Simulation summary

Interstitial Mn in diamond-cubic Ge [Fd-3m] (in its lowest form at each charge) was studied in DD-r2SCAN, where its principal value of the isotropic elastic dipole tensor, P, for q = +2 and EF = E_VBM (positive = expansive) equals 7.6 eV.
Within DFT-r2SCAN, S_Ni in fluorite-type nickel disilicide (remark: not checked against measurements) is found to have a principal value of the isotropic elastic dipole tensor, P (positive = expansive) of 12.8 eV.